Calculations on Zn(Cu) in infinite-layer SrCuO2 (space group P4/mmm) (substituted fraction x = 1/8) with DFT (r2SCAN) yield an a of 3.921 Å, a c lattice constant of 3.439 Å, a mean dopant–neighbour distance over the 4 closest atoms of 1.993 Å and a relative change in volume per atom of 0.530 %.
With r²SCAN+D3(BJ), we obtain for Cl(O) (2-fold site) in KN2O2SF5 (space group P21/m) (substituted fraction x = 1/8) an a of 5.612 Å, a b of 5.495 Å, a c lattice constant of 10.22 Å, an average distance from the dopant site to its nearest neighbor of 2.509 Å and a relative change in volume per atom of 8.955 %.